DFT results

monoclinic CdCu$_2$GeSeTe$_3$ (No. 8), Cr-on-Cu substitution
functional: r2SCAN+rVV10, against HSE06's band edges
defect's donor level, below the conduction-band bottom: 0.31 eV
defect's deepest level, from the nearer band edge: 0.31 eV
peak of the defect's emission: 0.28 eV
defect's classical barrier to capture: 0.33 eV